Compound  Symmetry  Case  Method  Remark  Result
monoclinic W₂Mo₂S₇Se  #8  Sb incorporated on the W sublattice (site 2 of 2), 1 of 4 replaced  vdW-DF-cx  doubtful: it includes the strain energy of another functional's geometry  substitution energy 5.58 eV
tetragonal TiNiSi₂  #123  neutral missing Ni atom, vs. pure elements, 32 atoms/cell  SevenNet-0 (machine-learned potential)  doubtful: it relaxed to a cell whose proportions differ from the given one's by over 8%  defect formation energy 0.68 eV
CoAg  P-6m2  (11-20) surface, 5.3 Å film  DFT-LDA  -  DOS within ~0.2 eV of EF 1.085 states/eV per atom; DOS spin polarization near EF -61.51 %; highest spin moment of any atom 1.649 μB
rhombohedral YAl₄N₅  #166  -  GGA-PBEsol  -  lattice constant a 2.990 angstrom; cell length c 36.64 angstrom
orthorhombic Sr₂HgBi₂  #72  -  GGA-PBE  -  theoretical Eg 0.00 eV
HfNbSe4  P2/m  -  r²SCAN  -  DOS within ~0.2 eV of EF 0.390 states/eV per atom
GeSi3C3Sn  P3m1  (11-20) surface, 8.4 Å film  optB88-vdW  doubtful: it includes the strain energy of another functional's geometry  specific surface energy 0.89 J/m2
orthorhombic Fe₃Co  #51  Ni incorporated on the Co sublattice, 12.5% Ni doping  GGA-PBEsol  doubtful  DOS within ~0.4 eV of EF 0.817 states/eV per atom